AuRbKBr3Cl (Pm, monoclinic) was studied in GGA-PBEsol, where its compression modulus equals 12 GPa.
cubic OsBaO3 (at 4 gigapascals) was studied in CHGNet 0.3.0 (machine-learned potential) (remark: without LO-TO splitting), where its top zone-centre optical mode equals 505 cm⁻¹.
Within HSE, Ta2Ge3 (I4/mmm, tetragonal) is found to have a mean atomic volume of 16.3 Å3/atom.
Within PET-MAD-S 1.6 (machine-learned potential), Li2ThGeSe4 (P2/m) (remark: without LO-TO splitting) is found to have a top zone-centre optical mode of 265 cm⁻¹.
Cu5LaF8 (I-4m2, tetragonal) was studied in r2SCAN+rVV10+SOC, where its calculated VBM–CBM gap equals 1.13 eV.
tin monocarbide (R3m, rhombohedral) was studied in GGA-PBEsol, where its mean atomic volume equals 15.9 Å3/atom.
ZnAl5 (P-6m2, hexagonal) was studied in HSE, where its DOS within ~0.2 eV of E_F equals 0.300 states/eV per atom.
chromium ditelluride (Pa-3, cubic) was studied in r²SCAN, where its DOS within ~0.4 eV of E_F equals 0.674 states/eV per atom and its maximum site-projected spin moment equals 3.457 μB.
scandium monosilicide (Pnma, orthorhombic) was studied in GGA-PBEsol (remark: without LO-TO splitting), where its top zone-centre optical mode equals 403 cm⁻¹.
GaInTe2 (P4/mmm, tetragonal) (at 3 gigapascals) was studied in MVS, where its calculated VBM–CBM gap equals 0.00 eV.
CdI2-type zirconium(IV) telluride was studied in BEEF-vdW, where its mean atomic volume equals 32.1 Å3/atom.
Within r²SCAN, Pb4SiGe3 (P3m1) (-1.5% biaxial strain in the (10-10) plane) is found to have a c lattice constant of 14.43 angstrom, a crystal density of 7.264 g/cm3, a mean nearest-neighbor separation of 2.635 angstrom, a min. Ge–1NN distance of 2.408 angstrom, a maximum distance from Ge to its first-shell neighbors of 2.738 angstrom and a lattice strain Δd/d_0 of the (10-10) planes of 0.998 %.
In6PAs3Sb2 (P-4m2, tetragonal) was studied in TM, where its mean atomic volume equals 29.7 Å3/atom.
Within rVV10, Ti3Zr3Te4 (Amm2, orthorhombic) (+1% uniaxial deformation along [100]) (remark: doubtful) is found to have a DOS within ~0.2 eV of E_F of 0.668 states/eV per atom.
CoMgSb (F-43m, cubic) was studied in GGA-PBEsol, where its DOS within ~0.2 eV of E_F equals 0.889 states/eV per atom, its mean Fermi velocity ⟨v_F⟩ equals 4.488 10⁵ m/s, its arithmetic mean of the Voigt and Reuss shear moduli equals 47.38 GPa, its E_VRH equals 122.5 GPa, its C11 equals 168.5 GPa and its C12 equals 63.84 GPa.
ZnCu3MnHf (R3m, rhombohedral) was studied in HSE (remark: not the ground state), where its mean atomic volume equals 14.8 Å3/atom.
ScC3O6H3 (R3m, rhombohedral) was studied in MACE-MPA-0 (machine-learned potential), where its C44 equals 37.17 GPa, its Poisson's ratio (Voigt–Reuss–Hill average) equals 0.259, its polycrystalline longitudinal sound velocity equals 6.635 km/s, its polycrystalline shear wave velocity equals 3.785 km/s and its elastic Debye temperature θ_D equals 599.9 K.
InTlK2Cl8 (I-4, tetragonal) was studied in GGA-PBEsol, where its calculated minimum direct band gap equals 2.592 eV.
IrSrSi (P4/nmm, tetragonal) was studied in HSE, where its DOS within ~0.2 eV of E_F equals 0.395 states/eV per atom, its arithmetic mean of the Voigt and Reuss shear moduli equals 37.30 GPa, its E_VRH equals 86.83 GPa, its C11 equals 178.4 GPa, its C12 equals 52.05 GPa and its C13 equals 16.92 GPa.
Within r²SCAN, Al4PSb3 (Amm2) is found to have a lowest Γ-point phonon frequency excluding acoustic modes (imaginary reported as negative) of 55.65 cm⁻¹, a mean κ_lat (T = 300 K) of 30.57 W m⁻¹ K⁻¹ and an average κ_L at room temperature (isotopically pure) of 31.28 W m⁻¹ K⁻¹.
Ni2AlSi (Fm-3m) was studied in HSE, where its DOS within ~0.2 eV of E_F equals 0.206 states/eV per atom, its mean Fermi velocity ⟨v_F⟩ equals 11.29 10⁵ m/s, its arithmetic mean of the Voigt and Reuss shear moduli equals 67.38 GPa, its E_VRH equals 181.6 GPa, its C11 equals 245.2 GPa and its C12 equals 175.7 GPa.
Within r²SCAN, SnSi4O9 (C2) (remark: without LO-TO splitting) is found to have a top zone-centre optical mode of 1104 cm⁻¹.
HfMoN (P4/nmm) was studied in LAK, where its DOS within ~0.2 eV of E_F equals 0.339 states/eV per atom.
Within TM, Al3Ga5Sb7As (Pm, monoclinic) (remark: doubtful: it includes the strain energy of another functional's geometry) is found to have a ΔH_mix relative to Ga5Al3Sb8 (Amm2) and Ga5Al3As8 (Amm2) of 16.90 meV/atom.
SrRh2B2N (I4/mmm) (at 10 GPa) was studied in HSEsol, where its calculated VBM–CBM gap equals 0.00 eV.
InTi4C2P (P-6m2, hexagonal) was studied in BLYP, where its mean atomic volume equals 14.5 Å3/atom.
CuNCO (P21/m, monoclinic) was studied in DSH, where its calculated VBM–CBM gap equals 5.83 eV.
Pt3In (R-3m) was studied in rSCAN, where its DOS within ~0.4 eV of E_F equals 0.661 states/eV per atom.
SrCaCl4 (P4/mmm) (1 + 1 superlattice) was studied in DFT-LDA (remark: doubtful), where its CBM effective mass equals 0.68 m_e.
NiNb2 (I4/mcm, tetragonal) ((100) biaxial strain, ε = +2.4%) was studied in MACE-MPA-0 (machine-learned potential), where its mean atomic volume equals 16.2 Å3/atom.
rubidium hexafluorotantalate(V) (Fm-3m, cubic) (+3% uniaxial deformation along [111]) was studied in PET-MAD-S 1.6+D3(BJ) (machine-learned potential), where its mean atomic volume equals 25.8 Å3/atom.
NiCo (Fddd) was studied in r²SCAN, where its DOS within ~0.4 eV of E_F equals 0.829 states/eV per atom, its spin polarization near the Fermi level equals -68.09 %, its maximum zone-centre vibrational frequency of the computational cell equals 293.0 cm⁻¹ and its maximum site-projected spin moment equals 1.967 μB. In experiments on NiCo (Fm-3m), the ordered moment is 1.8 μB (for Co, neutron diffraction).